We ran DFT (r2SCAN) on NaCN2H in Pbcm and found that its Na root mean square displacement (1D RMSD) at 298 K is 0.135 Å, its C root mean square displacement (1D RMSD) at 298 K is 0.120 Å, its N root mean square displacement (1D RMSD) at 298 K is 0.139 Å and its H root mean square displacement (1D RMSD) at 298 K is 0.223 Å.